Calculated properties

Ag2ScGaSe4 [I-4], (101) surface, ending in Ag over Se, from the bulk band edges | HSE06 | electron affinity: 4.1 eV
ZnBeSe₂ [Pna2₁, orthorhombic], (110) facet, BeSe termination above BeSe, from the bulk band edges | r2SCAN | electron affinity: 2.9 eV
Bi₃AuO₆ [P2/m, monoclinic], (101̄) facet, a half-occupied layer of Bi termination above 2 O, from the bulk band edges | r2SCAN | electron affinity: 3.9 eV
LiReO4 [P-1], (001) surface, ending in 3 O over Li, from the bulk band edges | HSE06 | electron affinity: 3.7 eV